Q: What does DFT (r2SCAN) give for hexagonal Pt2LaB (P6_222)?
A: The magnetic moment is 0.00 μB/atom.

Task: estimate the DFT (r2SCAN) result for hexagonal Tc3ReZr2 (P6_3/mmc).
Answer: magnetic moment 0.00 μB/atom

Q: What does DFT (r2SCAN) give for orthorhombic TaDyPb2O6 (Pnma) (remark: 4f moments left out)?
A: The magnetic moment is 0.00 μB/atom.

Task: estimate the DFT (r2SCAN) result for ZrCuGa2 (P4/mmm).
Answer: magnetic moment 0.00 μB/atom

Q: What does r2SCAN+rVV10 give for orthorhombic HfTe6Cl6 (Pbcm)?
A: The magnetic moment is 0.00 μB/atom.

Task: estimate the HSE06+D3 result for tetragonal NH4GaF4 (I4/mcm).
Answer: magnetic moment 0.00 μB/atom

Q: What does DFT (r2SCAN) give for CaPtH6 (F-43m)?
A: The magnetic moment is 0.00 μB/atom.

Q: What does r2SCAN+rVV10 give for tetragonal HfRb4S4 (I-42m)?
A: The magnetic moment is 0.00 μB/atom.